Simulation summary

Calculations on monoclinic PdS2SeY4 (P2/m) with DFT (r2SCAN) yield an EF-referenced center of mass of the occupied S 3p partial DOS of -5.27 eV.